Computed values

According to r2SCAN+rVV10 on rescaled r2SCAN geometries, Cl bound to a monovacancy in W (Pm-3n, #223) (energetically preferred inequivalent W site, equilibrium vacancies, partial pressure of Cl2 1 bar, compound formation excluded) (remark: not checked against measurements) has a log10 of the chlorine solubility (atoms per host atom) at 100 °C of -63.7, a log10 of the chlorine solubility (atoms per host atom) at 400 °C of -37.1 and a log10 of the chlorine solubility (atoms per host atom) at 800 °C of -24.7.

According to PBEsol on rescaled r2SCAN geometries, a Cl_i center in Mo3Si (molybdenum silicide) (Pm-3n, #223) (HCl and H2 partial pressures of 1 bar each, compound formation neglected) (remark: not checked against measurements) has a log10 of the chlorine solubility (atoms per host atom) at 100 °C of -114.7, a log10 of the chlorine solubility (atoms per host atom) at 400 °C of -65.8 and a log10 of the chlorine solubility (atoms per host atom) at 800 °C of -43.0.